Computed values

| Crystal | Case | Functional | new Sn-Cl bond length in the product [angstrom] | new N-H bond length in the product [angstrom] |
|---|---|---|---|---|
| β-Si$_{3}$N$_{4}$(0001) with a mixed termination of 6.0 NH$_{2}$ nm⁻² and 6.0 NH nm⁻² | etch step (*N)2SnF2 + HCl(g) → (*N)SnClF2 + *NH (HCl breaking the Sn-N back bond; once the site has reacted with 1 HF; Sn in place of the reacting Si atom; the site also has a dative bond to *NH2), cell area 1.50 nm² | r2SCAN+rVV10 | 2.38 | 1.03 |